Relaxed structures from a DFT study of Zn on Si's site near the interface of amorphous SiO2 on amorphous InGaZnO4

They can include metastable forms and reference structures, such as a clean host or a free molecule. Learned potentials proposed many of the starting structures, and made any amorphous part.

A periodic cell (Ga20In20O150Si34Zn21, charge +2), relaxed in r2SCAN:
245
Lattice="11 0 0 0 11 0 0 0 26.3236" pbc="T T T"
O 6.932 4.468 0.11
O 4.388 7.275 0.051
Si 9.268 10.082 0.12
O 7.582 9.946 0.18
O 4.632 10.205 0.274
O 6.661 1.835 0.383
Zn 0.616 5.702 0.368
O 9.7 0.553 0.506
O 4.617 3.746 0.529
Zn 8.79 2.163 0.567
Ga 6.222 0.104 0.738
O 1.586 7.46 0.749
O 2.11 2.335 0.753
O 9.699 5.993 0.904
O 1.971 10.274 0.913
In 5.493 5.762 1.004
O 6.819 7.371 1.119
O 9.986 9.062 1.193
Zn 3.004 3.805 1.905
In 8.773 7.48 1.93
Ga 0.869 8.787 1.899
O 1.101 4.682 2.137
O 9.068 3.199 2.176
In 1.872 0.944 2.262
O 6.063 10.78 2.529
Zn 4.589 9.38 2.634
O 4.331 5.37 2.704
Ga 10.72 3.595 2.837
O 2.765 8.442 2.904
O 10.916 7.484 3.101
O 6.031 2.826 3.176
O 0.72 10.215 3.24
O 0.466 2.014 3.399
O 3.501 10.92 3.36
O 3.168 2.527 3.451
Zn 7.885 2.453 3.461
O 8.179 8.522 3.682
Ga 5.57 4.484 3.814
Zn 0.852 5.907 3.771
Zn 3.711 6.96 3.761
O 7.029 5.615 3.925
Zn 7.422 10.261 3.857
In 5.045 1.192 4.01
Ga 2.269 9.805 4.196
O 8.562 0.811 4.271
O 5.172 8.216 4.262
O 10.387 4.531 4.476
In 10.652 0.598 4.708
In 9.965 8.18 4.826
O 2.401 6.139 4.933
Zn 6.859 7.401 4.874
Ga 2.572 2.203 5.173
O 6.197 10.879 5.299
O 1.762 0.556 5.447
In 8.432 4.922 5.365
O 4.778 4.587 5.473
O 7.296 3.149 5.604
O 2.673 8.995 5.76
O 10.551 9.842 5.825
O 4.274 1.876 5.932
O 8.58 6.944 5.866
Zn 5.048 9.302 5.973
O 0.176 7.014 6.143
O 10.106 1.873 6.346
O 1.882 3.544 6.295
Zn 10.893 3.674 6.293
Ga 3.157 4.975 6.282
In 7.9 1.217 6.368
Ga 1.892 7.497 6.496
Ga 5.65 3.511 6.753
O 6.232 7.941 6.952
O 9.462 4.764 7.293
In 2.035 10.481 7.283
O 3.014 6.384 7.444
Ga 10.003 6.616 7.542
O 6.155 1.833 7.643
O 4.285 10.142 7.58
O 8.161 10.529 7.562
Ga 4.533 0.964 7.672
O 6.593 4.904 7.701
Zn 10.033 9.829 7.685
O 4.019 3.906 7.912
Ga 7.516 8.835 7.92
O 1.566 8.636 8.217
O 2.777 1.25 8.266
Zn 10.376 1.68 8.339
O 9.214 8.12 8.311
Zn 5.661 6.596 8.361
O 0.326 0.012 8.494
O 8.517 2.221 8.493
Ga 2.417 3.038 8.458
Ga 7.981 4.028 8.609
O 0.581 3.239 8.775
O 0.364 6.153 8.802
Ga 6.857 1.441 9.432
In 2.29 6.953 9.398
O 4.361 7.62 9.484
O 6.853 9.056 9.643
O 5.078 0.687 9.719
Ga 10.784 4.662 9.672
Zn 4.875 4.123 9.834
In 4.776 9.595 9.767
O 8.948 4.918 9.934
O 6.653 3.27 9.96
Zn 0.932 9.621 9.962
O 3.17 3.05 10.257
O 6.246 6.053 10.434
O 3.456 5.575 10.587
O 2.838 10.11 10.729
O 10.331 10.322 10.82
O 7.716 0.682 10.904
In 3.144 1.121 10.924
In 8.393 9.552 10.933
O 1.375 8.018 11.083
Ga 7.91 5.858 11.207
O 0.54 4.972 11.334
Ga 4.76 6.731 11.325
O 9.797 2.54 11.395
Zn 2.377 4.263 11.534
O 8.925 7.332 11.656
Ga 10.592 0.905 11.783
In 7.773 2.691 11.821
O 1.285 1.607 11.935
O 4.76 8.508 12.036
O 5.742 2.521 12.388
In 0.158 6.904 12.352
Zn 10.602 3.843 12.623
O 7.621 4.667 12.592
In 2.694 8.958 12.731
O 7.583 9.474 12.873
O 3.612 1.09 13.018
O 4.558 5.719 13.07
O 9.898 0.058 13.334
O 2.188 6.88 13.376
Si 5.098 1.516 13.527
O 2.439 4.174 13.463
Ga 5.738 9.186 13.542
O 10.241 5.507 13.633
Zn 8.506 7.877 13.583
O 10.399 8.405 13.642
O 5.941 0.131 13.663
Zn 7.912 0.224 13.712
O 1.345 10.203 13.728
In 5.955 4.252 13.878
Si 3.105 5.63 13.9
In 1.906 2.013 13.97
O 8.216 2.113 14.006
O 10.856 2.671 14.122
Si 10.809 9.903 14.101
O 6.609 7.709 14.36
O 4.065 9.242 14.505
O 5.059 2.555 14.748
Si 9.47 2.558 14.977
Si 9.77 5.476 15.185
O 8.639 6.663 15.364
O 9.109 4.043 15.523
O 6.371 5.273 15.544
O 3.426 5.665 15.48
Si 6.985 6.721 15.617
O 10.302 10.031 15.64
O 2.138 2.037 15.948
O 0.035 5.762 16.122
Si 4.036 9.71 16.086
O 9.729 1.548 16.199
O 5.355 10.621 16.277
O 7.862 10.809 16.427
O 2.724 10.541 16.498
Si 9.47 0.007 16.625
Si 3.578 5.138 17.017
O 6.633 7.42 17.017
Si 2.459 1.023 17.146
O 4.384 3.758 17.051
O 4.2 8.463 17.079
Si 6.491 0.22 17.241
O 6.282 1.819 17.383
O 2.075 4.977 17.613
Si 0.551 5.519 17.632
Si 5.248 7.52 17.872
O 3.764 1.456 18.02
Si 4.948 2.565 17.962
O 4.452 6.125 17.964
O 9.914 10.711 18.133
O 1.223 0.958 18.178
O 10.548 4.486 18.375
O 0.492 6.953 18.376
O 6.483 10.571 18.722
Si 10.877 0.686 19.01
O 9.993 2.026 19.213
O 5.738 8.119 19.297
O 5.357 3.153 19.422
O 2.54 8.071 19.625
Si 10.305 3.537 19.661
Si 1.106 7.334 19.812
Si 5.818 9.652 19.873
O 4.262 10.026 20.161
O 0.232 0.012 20.417
O 3.113 4.012 20.395
O 0.65 3.448 20.535
O 9.114 4.106 20.617
O 0.137 8.369 20.59
Si 4.691 3.913 20.677
O 1.308 5.983 20.672
Si 3.298 8.897 20.803
O 5.198 5.437 20.891
Si 1.743 4.48 21.089
Si 0.582 9.744 21.341
O 6.59 9.813 21.276
O 4.14 7.83 21.683
O 2.165 9.649 21.678
O 4.942 3.076 22.04
Si 5.069 6.564 22.055
Si 8.816 3.921 22.194
O 6.599 7.053 22.278
O 7.526 2.997 22.43
O 1.832 4.392 22.689
O 10.809 9.903 22.734
Si 6.676 10.366 22.813
O 6.024 0.849 22.924
O 10.125 3.304 22.922
O 8.568 5.366 22.943
O 8.994 8.009 22.888
Si 6.1 2.452 22.971
O 8.27 10.557 23.097
Si 7.916 6.849 23.151
O 4.53 5.937 23.45
Si 9.428 9.488 23.418
Zn 3.084 4.891 23.949
O 6.018 9.387 23.91
O 5.861 2.979 24.491
Si 10.543 3.344 24.485
O 0.664 2.235 24.832
O 3.091 3.262 24.833
O 7.568 6.829 24.757
O 10.853 4.853 25.045
O 9.679 9.462 25.012
O 2.82 0.637 25.17
O 2.81 8.888 25.193
O 9.106 3.122 25.277
O 2.334 6.035 25.298
Si 2.162 2.113 25.453
In 8.711 5.229 25.611
In 6.251 8.345 25.624
Si 2.802 7.435 25.945
Si 3.058 10.276 26.009
Si 5.947 3.19 26.08

A periodic cell (Ga20In20O150Si34Zn21, net moment 2 μB), relaxed in r2SCAN:
245
Lattice="11 0 0 0 11 0 0 0 26.3236" pbc="T T T"
O 6.85 4.496 0.008
O 7.609 9.914 0.187
Si 9.297 10.089 0.152
O 4.739 10.222 0.168
O 6.703 1.842 0.335
O 4.577 3.654 0.353
O 1.509 7.489 0.53
O 9.697 0.556 0.56
Zn 8.819 2.183 0.612
Zn 0.4 5.822 0.617
Ga 6.287 0.111 0.754
In 5.304 5.751 0.828
O 2.118 2.482 0.924
O 2.067 10.398 0.92
O 9.481 6.031 0.98
O 6.58 7.404 1.074
O 9.971 9.024 1.203
In 8.548 7.572 1.876
Ga 0.889 8.717 1.923
O 8.976 3.229 2.218
Zn 2.793 3.914 2.192
O 0.955 4.746 2.249
In 1.854 0.966 2.325
O 6.053 10.79 2.526
O 4.258 5.321 2.611
Zn 4.607 9.367 2.702
O 2.692 8.427 2.848
Ga 10.609 3.596 2.921
O 5.953 2.811 3.135
O 10.935 7.466 3.101
O 0.706 10.216 3.21
O 0.388 2.012 3.397
O 3.497 10.899 3.385
Zn 7.812 2.449 3.51
O 3.095 2.521 3.546
Zn 3.644 6.952 3.731
O 8.111 8.523 3.667
Ga 5.526 4.481 3.768
O 6.97 5.608 3.927
Zn 7.378 10.27 3.907
Zn 0.721 5.909 3.988
In 5.013 1.188 4.05
O 5.107 8.182 4.249
Ga 2.237 9.781 4.184
O 8.527 0.802 4.284
O 10.299 4.509 4.553
In 10.613 0.583 4.718
In 9.915 8.168 4.783
O 2.409 6.08 4.913
Zn 6.799 7.385 4.886
Ga 2.537 2.179 5.271
O 6.122 10.849 5.312
O 1.728 0.532 5.449
O 4.74 4.548 5.437
In 8.332 4.921 5.422
O 7.248 3.109 5.566
O 2.663 8.973 5.737
O 10.54 9.801 5.797
O 8.566 6.945 5.857
O 4.254 1.871 5.969
Zn 4.993 9.28 5.99
O 0.177 6.965 6.08
O 1.843 3.549 6.34
Ga 3.145 4.97 6.289
In 7.91 1.22 6.402
O 10.089 1.84 6.356
Zn 10.835 3.636 6.363
Ga 1.863 7.511 6.537
Ga 5.603 3.476 6.74
O 6.196 7.926 6.957
O 9.42 4.756 7.304
In 1.998 10.463 7.295
O 3.008 6.38 7.441
Ga 9.987 6.601 7.501
O 8.158 10.482 7.507
O 6.13 1.81 7.64
O 6.589 4.891 7.63
O 4.226 10.122 7.608
Ga 4.503 0.94 7.714
Zn 10.028 9.795 7.674
O 3.999 3.902 7.909
Ga 7.5 8.809 7.912
O 2.734 1.258 8.233
O 1.53 8.589 8.174
O 9.197 8.087 8.291
Zn 10.347 1.638 8.386
Zn 5.643 6.581 8.363
O 8.479 2.212 8.479
Ga 2.375 3.036 8.453
O 0.308 10.973 8.486
Ga 7.942 4.019 8.616
O 0.536 3.228 8.778
O 0.356 6.125 8.759
Ga 6.814 1.464 9.434
In 2.267 6.947 9.405
O 4.336 7.614 9.487
O 6.837 9.071 9.629
O 5.025 0.698 9.71
Ga 10.754 4.662 9.669
In 4.756 9.59 9.778
O 6.61 3.299 9.934
Zn 4.824 4.096 9.853
O 8.924 4.906 9.93
Zn 0.899 9.643 10.004
O 3.116 3.038 10.248
O 6.258 6.083 10.416
O 3.456 5.553 10.583
O 2.822 10.11 10.735
O 7.66 0.698 10.875
In 8.344 9.639 10.936
O 10.292 10.341 10.865
In 3.111 1.121 10.955
O 1.366 8 11.076
Ga 7.905 5.843 11.218
O 0.516 4.978 11.326
Ga 4.76 6.724 11.311
O 9.756 2.537 11.421
Zn 2.34 4.26 11.533
O 8.945 7.295 11.664
Ga 10.559 0.914 11.828
In 7.731 2.657 11.834
O 1.257 1.617 11.958
O 4.757 8.509 12.017
O 5.697 2.514 12.343
In 0.126 6.909 12.342
Zn 10.559 3.849 12.627
O 7.604 4.646 12.591
In 2.687 8.938 12.715
O 7.582 9.486 12.87
O 3.586 1.101 13.032
O 4.561 5.721 13.059
O 9.908 0.076 13.406
O 2.184 6.877 13.37
Si 5.086 1.531 13.517
O 2.444 4.177 13.461
Ga 5.749 9.196 13.515
O 5.917 0.136 13.641
Zn 8.504 7.884 13.55
O 10.268 5.51 13.673
O 10.402 8.407 13.664
O 1.362 10.185 13.722
Zn 7.895 0.216 13.797
In 5.935 4.213 13.887
Si 3.109 5.635 13.881
In 1.899 2.032 13.989
O 8.209 2.125 14.038
O 10.854 2.69 14.142
Si 10.829 9.902 14.112
O 6.594 7.701 14.334
O 4.064 9.215 14.491
O 5.058 2.526 14.763
Si 9.471 2.568 14.991
Si 9.768 5.489 15.211
O 8.631 6.667 15.369
O 6.369 5.267 15.533
O 3.425 5.677 15.466
O 9.126 4.051 15.564
Si 6.974 6.717 15.58
O 10.386 10.03 15.678
O 2.097 2.046 15.971
Si 4.043 9.694 16.06
O 9.736 1.556 16.221
O 0.004 5.801 16.191
O 5.394 10.562 16.245
O 7.907 10.777 16.382
O 2.756 10.556 16.482
Si 9.515 0.005 16.619
O 4.394 3.751 17.008
Si 3.59 5.127 16.988
O 6.62 7.429 16.979
Si 2.478 1.033 17.139
O 4.176 8.461 17.083
Si 6.526 0.189 17.184
O 6.319 1.787 17.309
O 2.091 4.952 17.592
Si 0.57 5.487 17.663
Si 5.245 7.51 17.837
Si 4.995 2.556 17.885
O 4.458 6.112 17.945
O 3.805 1.456 17.999
O 9.923 10.711 18.141
O 1.266 0.927 18.208
O 10.599 4.42 18.405
O 0.544 6.876 18.492
O 6.518 10.553 18.673
Si 10.919 0.641 19.028
O 10.036 1.976 19.302
O 5.485 3.174 19.313
O 5.762 8.095 19.263
Si 10.398 3.487 19.707
O 2.624 7.99 19.696
Si 5.879 9.625 19.827
Si 1.199 7.239 19.912
O 4.335 9.994 20.183
O 3.234 3.985 20.262
O 0.287 10.909 20.406
O 0.774 3.361 20.523
Si 4.813 3.924 20.568
O 9.265 4.12 20.7
O 0.239 8.275 20.704
O 5.292 5.451 20.823
O 1.42 5.894 20.783
Si 3.394 8.852 20.841
Si 1.892 4.365 21.068
O 6.714 9.778 21.194
Si 0.675 9.691 21.378
O 4.256 7.803 21.726
O 2.262 9.622 21.703
O 5.113 3.072 21.91
Si 5.233 6.546 22.024
O 6.769 7.057 22.162
Si 8.957 3.949 22.275
O 7.691 2.979 22.482
O 2.158 4.127 22.628
Si 6.777 10.345 22.724
O 6.135 0.832 22.777
O 10.916 9.906 22.772
Si 6.22 2.429 22.877
O 9.116 8.005 22.935
O 10.285 3.42 23.033
O 8.629 5.377 23.037
O 8.362 10.541 23.047
Si 7.991 6.886 23.168
O 4.812 5.877 23.438
Si 9.525 9.5 23.44
Zn 3.125 5.153 23.798
O 6.085 9.384 23.807
O 5.881 2.887 24.397
Si 10.643 3.473 24.618
O 2.212 6.575 24.561
O 7.563 6.905 24.751
O 0.811 2.402 24.941
O 9.747 9.527 25.03
O 3.112 3.628 25.098
O 2.797 9.152 25.124
O 10.915 4.976 25.198
O 3.017 0.911 25.31
O 9.185 3.181 25.339
Si 2.275 2.334 25.64
In 8.67 5.266 25.603
In 6.131 8.399 25.567
Si 2.674 7.619 25.673
Si 5.977 3.15 25.968
Si 3.14 10.453 26.026
O 4.222 7.256 26.156

A periodic cell (Ga20In20O150Si34Zn21, charge -1, net moment 1 μB), relaxed in r2SCAN:
245
Lattice="11 0 0 0 11 0 0 0 26.3236" pbc="T T T"
O 4.332 7.117 0.191
Si 9.42 10.196 0.159
O 6.675 4.431 0.264
Zn 0.571 5.71 0.264
O 7.809 10.182 0.301
O 6.638 1.76 0.353
O 4.503 10.279 0.446
O 4.36 3.283 0.498
O 9.992 0.653 0.627
Zn 8.644 2.055 0.558
O 1.858 2.307 0.741
Ga 6.217 10.988 0.734
O 1.579 7.398 0.848
O 6.917 7.402 0.751
O 9.655 5.975 0.943
O 1.815 10.221 0.873
O 10.131 9.112 1.143
In 5.728 5.915 1.501
In 0.81 0.831 1.732
In 8.785 7.624 1.708
Zn 2.754 3.716 1.887
Ga 0.92 8.712 1.999
O 8.944 3.248 2.058
O 0.956 4.708 2.084
O 6.046 10.745 2.541
O 4.026 5.434 2.585
Zn 4.398 9.573 2.571
Ga 10.553 3.688 2.789
O 2.635 8.632 2.957
O 5.853 2.768 3.133
O 10.862 7.529 3.14
O 0.539 10.3 3.248
O 0.374 2.112 3.315
O 3.449 0.147 3.411
Zn 7.723 2.653 3.408
O 8.105 8.572 3.418
O 6.604 5.509 3.502
O 3.245 3.144 3.701
Zn 0.774 5.921 3.703
Zn 3.529 7.061 3.713
Ga 4.947 4.257 3.76
Zn 7.514 10.344 3.776
O 8.493 0.994 4.141
In 5.12 1.099 4.093
O 5.027 8.278 4.217
Ga 2.173 10.105 4.18
O 10.229 4.609 4.42
Zn 6.697 7.348 4.351
In 10.558 0.709 4.698
In 9.762 8.197 4.786
O 2.261 6.205 4.931
Ga 2.553 2.26 5.138
In 8.236 4.984 5.338
O 6.327 10.848 5.345
O 1.642 0.672 5.447
O 7.215 3.208 5.518
O 4.741 4.739 5.533
O 8.219 6.974 5.526
O 2.332 9.115 5.707
O 9.876 10.006 5.727
O 4.239 1.883 5.926
Zn 5.167 9.268 5.968
Zn 10.821 3.789 6.209
O 10.991 7.159 6.187
In 7.896 1.241 6.304
O 10.035 1.998 6.272
O 1.822 3.58 6.329
Ga 3.065 5.028 6.266
Ga 1.758 7.561 6.473
Ga 5.596 3.567 6.75
O 6.173 8.033 7.144
O 9.414 4.888 7.227
In 2.044 10.52 7.306
O 2.86 6.422 7.42
O 4.24 10.153 7.488
O 6.164 1.897 7.562
Ga 4.567 0.966 7.68
O 6.607 4.927 7.673
Ga 10.027 6.639 7.676
Zn 9.934 9.928 7.661
O 4.007 3.953 7.934
O 7.957 10.74 7.89
Ga 7.45 8.937 8.035
O 9.158 8.185 8.219
O 2.807 1.271 8.291
Zn 10.422 1.752 8.255
O 1.556 8.65 8.258
O 0.29 0.051 8.35
O 8.564 2.277 8.435
Zn 5.733 6.599 8.412
Ga 2.43 3.057 8.464
Ga 7.956 4.029 8.61
O 0.607 3.258 8.824
O 0.34 6.167 8.905
Ga 7.032 1.296 9.277
In 2.313 6.964 9.411
O 4.372 7.598 9.506
O 5.172 0.64 9.611
Ga 10.79 4.631 9.747
In 4.798 9.573 9.736
O 6.868 8.975 9.796
O 6.681 3.204 9.892
Zn 4.916 4.055 9.862
O 8.954 4.933 9.906
Zn 0.969 9.604 9.972
O 3.208 3.037 10.274
O 6.272 6.01 10.451
O 3.465 5.563 10.61
O 2.902 10.111 10.726
O 10.382 10.337 10.783
O 7.774 0.664 10.874
In 3.192 1.115 10.936
In 8.446 9.595 10.975
O 1.453 7.997 11.133
Ga 7.942 5.838 11.231
Ga 4.785 6.7 11.337
O 9.804 2.558 11.393
O 0.567 4.943 11.388
Zn 2.407 4.24 11.563
Ga 10.619 0.925 11.741
In 7.747 2.643 11.737
O 8.993 7.282 11.669
O 1.32 1.606 11.93
O 4.801 8.47 12.062
O 5.744 2.514 12.351
In 0.226 6.873 12.374
O 7.681 4.611 12.585
Zn 10.552 3.833 12.662
In 2.758 8.927 12.744
O 7.66 9.461 12.903
O 3.645 1.1 13.031
O 4.632 5.685 13.088
O 9.981 0.069 13.311
O 2.259 6.856 13.429
Si 5.147 1.522 13.524
O 2.506 4.16 13.494
Ga 5.827 9.172 13.526
O 5.975 0.122 13.613
Zn 8.58 7.848 13.578
O 10.469 8.399 13.621
Zn 7.957 0.24 13.673
O 10.284 5.505 13.684
O 1.424 10.181 13.742
In 6.032 4.187 13.912
Si 3.187 5.606 13.922
In 1.944 2.012 13.972
O 8.268 2.106 14.032
Si 10.873 9.903 14.063
O 10.907 2.666 14.157
O 6.686 7.69 14.378
O 4.17 9.217 14.526
O 5.154 2.5 14.786
Si 9.52 2.531 15.001
Si 9.826 5.451 15.234
O 8.716 6.648 15.434
O 3.526 5.649 15.503
O 9.169 4.015 15.573
O 6.45 5.257 15.556
Si 7.056 6.706 15.628
O 10.343 10.005 15.601
O 2.235 2.074 15.945
Si 4.155 9.722 16.084
O 9.791 1.513 16.223
O 0.105 5.714 16.167
O 5.474 10.629 16.297
O 2.849 10.573 16.457
O 7.956 10.764 16.567
Si 9.566 10.963 16.636
Si 3.683 5.136 17.04
O 6.705 7.415 17.032
Si 2.599 1.053 17.11
O 4.512 3.775 17.102
O 4.286 8.501 17.122
Si 6.573 0.225 17.305
O 6.408 1.829 17.456
O 2.182 4.969 17.628
Si 0.64 5.44 17.661
Si 5.331 7.534 17.887
O 3.891 1.461 18.021
Si 5.064 2.581 18.011
O 4.53 6.145 17.992
O 10.115 10.595 18.098
O 1.388 0.93 18.159
O 10.704 4.337 18.381
O 0.514 6.85 18.446
O 6.476 10.595 18.797
Si 0.07 0.571 18.973
O 10.159 1.874 19.206
O 5.821 8.116 19.323
O 5.441 3.162 19.488
Si 10.453 3.382 19.663
O 2.57 7.93 19.703
Si 1.121 7.212 19.891
Si 5.813 9.644 19.917
O 4.234 9.942 20.171
O 3.179 4.059 20.354
O 0.474 10.886 20.358
O 9.143 3.847 20.496
O 0.742 3.348 20.615
O 0.162 8.28 20.647
Si 4.717 3.862 20.754
O 1.276 5.881 20.764
Si 3.345 8.773 20.852
Si 1.825 4.403 21.191
O 5.305 5.327 21.157
O 6.529 9.838 21.343
Si 0.663 9.653 21.36
O 4.267 7.76 21.706
O 2.22 9.472 21.781
O 4.9 2.92 22.065
Si 8.839 3.851 22.075
Si 5.274 6.585 22.171
O 6.802 7.152 22.211
O 7.476 3.058 22.422
O 8.772 5.407 22.51
O 2.049 4.323 22.743
O 10.829 9.961 22.682
O 10.07 3.209 22.903
Si 6.675 10.312 22.902
Si 6.105 2.43 23.023
Si 8.123 6.761 23.05
O 6.09 0.821 23.079
O 9.171 7.981 23.075
O 8.278 10.479 23.103
Si 9.51 9.519 23.461
O 4.859 6.203 23.706
Zn 3.21 5.043 24
O 6.043 9.337 24.019
O 5.875 3.025 24.516
Si 10.472 3.317 24.466
O 7.651 6.474 24.588
O 0.686 2.275 24.74
O 3.166 3.28 24.968
O 10.691 4.821 25.035
O 9.862 9.716 25.017
In 5.891 7.627 25.135
O 2.751 0.622 25.201
O 2.217 6.12 25.217
O 9.041 2.99 25.261
O 2.869 8.845 25.288
Si 2.138 2.125 25.461
In 8.593 5.039 25.814
Si 2.766 7.371 26.034
Si 5.813 3.098 26.129
Si 3.002 10.271 26.07

A periodic cell (Ga20In20O150Si34Zn21, charge +1, net moment 1 μB), relaxed in r2SCAN:
245
Lattice="11 0 0 0 11 0 0 0 26.3236" pbc="T T T"
O 6.853 4.493 0.007
Si 9.313 10.1 0.145
O 7.623 9.915 0.185
O 4.73 10.212 0.213
O 6.708 1.84 0.34
O 4.58 3.649 0.369
O 1.521 7.48 0.526
O 9.706 0.558 0.595
Zn 8.827 2.185 0.601
Zn 0.409 5.818 0.607
Ga 6.296 0.108 0.756
In 5.315 5.75 0.827
O 2.106 2.471 0.931
O 2.049 10.38 0.925
O 9.49 6.027 0.981
O 6.583 7.41 1.081
O 9.989 9.02 1.182
In 8.557 7.58 1.857
Ga 0.896 8.728 1.899
O 8.999 3.231 2.214
Zn 2.815 3.907 2.169
O 0.974 4.747 2.246
In 1.848 0.958 2.329
O 6.059 10.803 2.533
O 4.266 5.327 2.614
Zn 4.607 9.377 2.672
O 2.705 8.428 2.839
Ga 10.631 3.597 2.916
O 10.951 7.477 3.095
O 5.968 2.816 3.151
O 0.707 10.217 3.224
O 0.417 2.026 3.432
O 3.494 10.902 3.394
Zn 7.822 2.439 3.478
O 3.118 2.528 3.546
Zn 3.661 6.957 3.724
O 8.119 8.528 3.656
Ga 5.529 4.486 3.77
O 6.974 5.614 3.92
Zn 7.386 10.275 3.898
In 5.012 1.194 4.049
Zn 0.741 5.919 3.96
Ga 2.244 9.764 4.172
O 8.529 0.814 4.281
O 5.114 8.204 4.252
O 10.319 4.514 4.553
In 10.613 0.592 4.729
In 9.922 8.175 4.77
O 2.413 6.103 4.918
Zn 6.808 7.395 4.865
Ga 2.529 2.189 5.256
O 6.145 10.874 5.325
O 4.745 4.564 5.441
In 8.355 4.921 5.382
O 1.716 0.552 5.474
O 7.243 3.13 5.601
O 2.656 8.986 5.744
O 8.568 6.943 5.849
O 10.492 9.816 5.806
O 4.243 1.875 5.978
Zn 5.002 9.295 5.984
O 0.172 6.979 6.081
O 1.841 3.553 6.349
Ga 3.145 4.98 6.282
In 7.879 1.214 6.389
O 10.056 1.851 6.369
Zn 10.826 3.64 6.363
Ga 1.863 7.512 6.525
Ga 5.607 3.488 6.739
O 6.198 7.948 6.966
O 9.394 4.762 7.306
In 1.997 10.473 7.295
O 3.008 6.388 7.443
Ga 9.963 6.615 7.484
O 4.229 10.14 7.607
O 8.137 10.526 7.579
Ga 4.503 0.958 7.707
O 6.125 1.832 7.666
O 6.544 4.886 7.704
Zn 10.011 9.813 7.683
O 3.987 3.907 7.902
Ga 7.49 8.832 7.93
O 1.526 8.6 8.178
O 2.739 1.258 8.294
Zn 5.62 6.603 8.343
O 9.183 8.099 8.294
Zn 10.33 1.644 8.377
Ga 2.36 3.053 8.428
O 8.466 2.226 8.536
O 0.307 10.986 8.489
Ga 7.941 4.031 8.615
O 0.524 3.235 8.771
O 0.334 6.14 8.755
In 2.249 6.953 9.394
Ga 6.821 1.463 9.456
O 4.324 7.631 9.484
O 5.033 0.702 9.736
Ga 10.748 4.672 9.661
O 6.822 9.08 9.653
Zn 4.814 4.13 9.801
In 4.745 9.605 9.766
O 8.915 4.912 9.94
O 6.581 3.284 10.014
Zn 0.875 9.625 9.979
O 3.107 3.063 10.239
O 6.251 6.105 10.421
O 3.449 5.572 10.57
O 2.807 10.098 10.726
In 3.046 1.117 10.837
O 10.253 10.328 10.832
O 7.632 0.726 10.96
In 8.317 9.623 10.965
O 1.36 8.008 11.083
Ga 7.91 5.898 11.185
O 0.519 4.992 11.316
Ga 4.743 6.756 11.279
O 9.786 2.564 11.412
Zn 2.351 4.276 11.528
O 8.937 7.341 11.669
Ga 10.519 0.902 11.771
In 7.78 2.708 11.83
O 1.23 1.574 11.909
O 4.746 8.516 12.032
In 0.128 6.912 12.34
O 5.715 2.614 12.498
Zn 10.624 3.853 12.636
O 7.636 4.698 12.573
In 2.67 8.949 12.71
O 7.557 9.482 12.914
O 3.581 1.106 12.951
O 4.534 5.741 13.042
O 9.901 0.086 13.377
O 2.168 6.882 13.386
Si 5.044 1.473 13.491
O 2.422 4.166 13.451
Ga 5.734 9.155 13.543
Zn 8.522 7.893 13.58
O 5.897 0.137 13.676
O 10.274 5.516 13.669
O 10.424 8.429 13.654
O 1.365 10.247 13.736
Zn 7.897 0.226 13.781
In 5.985 4.394 13.831
In 1.823 1.9 13.932
Si 3.08 5.622 13.877
O 8.198 2.138 14.016
Si 10.826 9.927 14.104
O 10.851 2.681 14.155
O 6.59 7.668 14.364
O 4.047 9.208 14.5
O 5.064 2.616 14.665
Si 9.452 2.573 14.986
Si 9.79 5.488 15.212
O 8.659 6.677 15.378
O 9.117 4.059 15.547
O 3.453 5.643 15.451
O 6.409 5.251 15.57
Si 7.008 6.713 15.622
O 10.369 10.051 15.663
O 2.292 1.953 15.865
Si 4.03 9.638 16.088
O 9.694 1.558 16.215
O 0.032 5.77 16.186
O 5.365 10.536 16.258
O 7.884 10.757 16.378
Si 9.489 0.005 16.619
O 2.739 10.469 16.56
O 4.413 3.688 16.949
Si 3.609 5.079 16.969
O 6.657 7.4 17.027
Si 2.493 0.99 17.124
O 4.2 8.382 17.07
Si 6.509 0.152 17.196
O 6.287 1.753 17.294
O 2.112 4.897 17.569
Si 0.596 5.453 17.663
Si 4.981 2.527 17.907
O 4.494 6.041 17.937
Si 5.261 7.456 17.864
O 3.784 1.434 18.027
O 1.205 0.996 18.097
O 9.907 10.711 18.135
O 10.615 4.396 18.401
O 0.583 6.846 18.479
O 6.507 10.519 18.679
Si 10.918 0.651 18.999
O 10.023 1.967 19.313
O 5.467 3.179 19.309
O 5.752 8.062 19.286
Si 10.401 3.477 19.716
O 2.638 7.948 19.714
Si 5.869 9.597 19.845
Si 1.2 7.218 19.916
O 4.324 9.968 20.185
O 3.23 4.008 20.266
O 0.371 10.903 20.338
O 0.779 3.339 20.524
Si 4.805 3.932 20.577
O 9.269 4.122 20.7
O 0.234 8.276 20.671
O 5.308 5.45 20.827
O 1.385 5.878 20.8
Si 3.393 8.825 20.859
Si 1.883 4.355 21.084
O 6.703 9.765 21.206
Si 0.68 9.69 21.347
O 4.265 7.792 21.749
O 2.256 9.59 21.714
O 5.103 3.071 21.911
Si 5.245 6.536 22.038
O 6.777 7.057 22.178
Si 8.956 3.951 22.276
O 7.682 2.992 22.482
O 2.148 4.112 22.641
O 10.888 9.944 22.713
Si 6.762 10.348 22.733
O 6.124 0.837 22.769
Si 6.213 2.432 22.879
O 9.125 8.018 22.944
O 10.284 3.412 23.028
O 8.644 5.382 23.042
O 8.344 10.548 23.055
Si 8.007 6.891 23.175
O 4.822 5.855 23.445
Si 9.524 9.522 23.428
Zn 3.133 5.133 23.801
O 6.064 9.397 23.822
O 5.873 2.883 24.401
Si 10.65 3.467 24.611
O 2.228 6.566 24.555
O 7.579 6.91 24.76
O 0.813 2.392 24.938
O 9.775 9.574 25.015
O 3.107 3.626 25.12
O 2.807 9.147 25.129
O 10.924 4.969 25.194
O 3.021 0.902 25.329
O 9.19 3.179 25.333
Si 2.272 2.323 25.645
In 8.679 5.26 25.603
In 6.14 8.393 25.567
Si 2.687 7.611 25.67
Si 5.977 3.147 25.972
Si 3.139 10.442 26.04
O 4.234 7.249 26.151
